Computed values

[HSE06] Ca2PdNiZn (space group Imm2): density of states within about 0.2 eV of the Fermi level = 0.342 states/eV per atom, shear modulus (Hill average) = 28.81 GPa, Young's modulus (Hill average) = 74.56 GPa, Poisson's ratio (Hill average) = 0.294, longitudinal speed of sound in a polycrystal = 4.443 km/s, transverse speed of sound in a polycrystal = 2.399 km/s
[r2SCAN] Ti3Sn (space group Cmcm): density of states within about 0.2 eV of the Fermi level = 0.883 states/eV per atom
[LDA] Zr2CS MAX phase (space group P63/mmc): density of states within about 0.2 eV of the Fermi level = 0.203 states/eV per atom
[LDA] orthorhombic PtSi (space group Pnma, No. 62): density of states within about 0.2 eV of the Fermi level = 0.222 states/eV per atom
[optB88-vdW] PdIn₂ (space group I4/mcm, No. 140) (remark: doubtful): density of states within about 0.2 eV of the Fermi level = 0.383 states/eV per atom
[vdW-DF3-opt1] Sc2AgGa3 (space group Pmm2): density of states within about 0.2 eV of the Fermi level = 0.571 states/eV per atom
[TPSS] Hf₃NbCN₃ (space group P3m1, No. 156): density of states within about 0.2 eV of the Fermi level = 0.224 states/eV per atom
[SCAN] VSe (space group P6₃/mmc, No. 194), uniaxial [0001] strain of -2% (remark: not the ground state): density of states within about 0.2 eV of the Fermi level = 0.082 states/eV per atom, spin polarisation near the Fermi level = 15.60 %, largest spin moment on one atom = 2.639 μB
[r2SCAN] Hf₂InGa (space group P4/mmm, No. 123): density of states within about 0.2 eV of the Fermi level = 0.597 states/eV per atom
[r2SCAN] Hf₂GaN (space group R3m, No. 160), at a pressure of 5 GPa: density of states within about 0.2 eV of the Fermi level = 0.315 states/eV per atom, mean Fermi velocity = 5.645 10⁵ m/s, Drude plasma energy (mean over directions) = 4.454 eV, Drude plasma energy (in the basal plane) = 4.893 eV, Drude plasma energy (along c) = 3.408 eV, resistivity times mean free path, ρλ (mean over directions) = 15.57 10⁻¹⁶ Ω m²
[HISS+SOC] TiNbWAl (space group P4mm, No. 99), at a pressure of 7.5 GPa: density of states within about 0.2 eV of the Fermi level = 0.286 states/eV per atom, mean Fermi velocity = 3.981 10⁵ m/s
[LDA] RuPdP (space group F-43m): density of states within about 0.2 eV of the Fermi level = 0.378 states/eV per atom, mean Fermi velocity = 7.434 10⁵ m/s, shear modulus (Hill average) = 96.64 GPa, Young's modulus (Hill average) = 256.8 GPa, elastic constant C11 = 480.7 GPa, elastic constant C12 = 134.5 GPa
[revTPSS] hcp Fe (space group P63/mmc), +1.5% shear strain between [0001] and [1-100]: density of states within about 0.2 eV of the Fermi level = 1.195 states/eV per atom, mean Fermi velocity = 3.734 10⁵ m/s, energy relative to the unstrained cell = 1.314 meV/atom, shear stress = 2.860 GPa
[MVS] ZrAlSe (space group P4/nmm), on the lattice of ZrGaSe: density of states within about 0.2 eV of the Fermi level = 0.456 states/eV per atom
[HSE06] CoCuPd8 (space group Cmmm), at 9 GPa: density of states within about 0.2 eV of the Fermi level = 0.499 states/eV per atom, spin polarisation near the Fermi level = -61.87 %, largest spin moment on one atom = 2.519 μB
[PBEsol] V4InSnC2 (space group P-6m2): density of states within about 0.2 eV of the Fermi level = 0.714 states/eV per atom, shear modulus (Hill average) = 101.7 GPa, Young's modulus (Hill average) = 254.5 GPa, elastic constant C11 = 299.2 GPa, elastic constant C12 = 94.20 GPa, elastic constant C13 = 114.2 GPa